r2SCAN shifted to the HSE06 gap gives H₆Li₂Ru (Immm) a calculated onset above band gap of 0.77 eV, an onset of direct absorption at 10 per μm of 3.01 eV, a direct absorption at 589 nm of 0.00 per μm and an efficiency of an ideal solar cell 0.5 μm thick by direct absorption of 4.0 %.
r2SCAN+rVV10 shifted to the HSE06 gap gives Ba4PuCl10 (I4/m) a calculated onset above band gap of 0.05 eV, an onset of direct absorption at 10 per μm of 2.49 eV, a direct absorption at 589 nm of 4.4 per μm and an efficiency of an ideal solar cell 0.5 μm thick by direct absorption of 22.0 %.
r2SCAN shifted to the HSE06 gap+SOC predicts that PaRbTe₃ (P6₃/mmc) has a calculated onset above band gap of 0.35 eV, an onset of direct absorption at 10 per μm of 1.37 eV, a direct absorption at 589 nm of 24 per μm and an efficiency of an ideal solar cell 0.5 μm thick by direct absorption of 1.3 %.
r2SCAN+U shifted to the HSE06 gap gives CrMoO₆Sn (P4₂nm) a calculated onset above band gap of 0.03 eV, an onset of direct absorption at 10 per μm of 2.54 eV, a direct absorption at 589 nm of 4.3 per μm and an efficiency of an ideal solar cell 0.5 μm thick by direct absorption of 24.6 %.